DFT results

tetragonal Zn5Ag4Hf (space group P4/mmm), (110) slab, slab thickness = 6.5 Å by DFT-HSE06 (remark: doubtful: it includes the strain energy of another functional's geometry) -> specific surface energy 1.1 J m⁻²
orthorhombic strontium trisulfide (space group Aea2), (100) slab, slab thickness = 6.7 Å by DFT-r2SCAN -> specific surface energy 0.3 J m⁻²
EuI2 (space group P21/c), (010) surface, 8.1 Å film by DFT-PBEsol -> specific surface energy 0.3 J m⁻²
thenardite-type cadmium orthosilicate, (001) slab, slab thickness = 14.8 Å by LDA (VWN) (remark: doubtful: it includes the strain energy of another functional's geometry) -> specific surface energy 1.1 J m⁻²
monoclinic Bi2AgS3Cl (space group P2_1/m), (010) slab, slab thickness = 9.9 Å by LAK (remark: doubtful: it includes the strain energy of another functional's geometry) -> specific surface energy 0.4 J m⁻²
tetragonal Ga2SbS4 (space group I4/m), (100) slab, slab thickness = 10.8 Å by MACE-MPA-0 (machine-learned potential) -> specific surface energy 0.1 J m⁻²
orthorhombic HgCd4S4Se (space group Imm2), (010) slab, slab thickness = 8.3 Å by PET-MAD-S 1.6 (machine-learned potential) -> specific surface energy 0.4 J m⁻²
Sr4ZnIn (space group P4/mmm), (110) surface, 11.2 Å film by DFT-HSE06 (remark: doubtful: it includes the strain energy of another functional's geometry) -> specific surface energy 0.4 J m⁻²
orthorhombic Al2Co3Ti (space group Cmmm), (010) slab, slab thickness = 18.3 Å by DFT-PBEsol -> specific surface energy 2.3 J m⁻²
ScRhCuSi2 (space group I-4m2), (100) surface, 7.7 Å film by DFT-PBEsol -> specific surface energy 1.9 J m⁻²
Al3BN2P2 (space group P3m1), (11-20) surface, 8.2 Å film by DFT-r2SCAN -> specific surface energy 0.6 J m⁻²
tetragonal ZnRuHf2 (space group P4/mmm), (110) slab, slab thickness = 13.6 Å by DFT-HSE06 (remark: doubtful: it includes the strain energy of another functional's geometry) -> specific surface energy 2.0 J m⁻²